Calculations on Ti2V2Mn (101) in I4/mmm (film 11.8 angstroms in thickness) with HSE yield an E_vac − E_F of 3.46 eV.